DFT results

Crystal, Case, Theory, Remark, log10(R_Ru(0001)/R_SiOCH) for uptake at 150 °C
"bare Ru(0001) versus methylated amorphous SiO2 (a model of SiOCH), with 2.8 Si-CH3 and 1.4 OH per nm²", "initial uptake of tricarbonyl(trimethylenemethane)ruthenium after the inhibitor iodoethane (100 Pa; a full layer wherever it stays), precursor at 10 Pa", transition-state theory on optB88-vdW//r2SCAN+rVV10 (no better than guessing on published processes), "r2SCAN+rVV10 missed its lab check on sticking probabilities; first steps on ideal surfaces, not a film's selectivity; one patch of a glass that a learned potential made; the slab may have a lower form; this approach missed its lab check on selectivity; uptake on Ru(0001) is rough; uptake on SiOCH may be too low", -2.4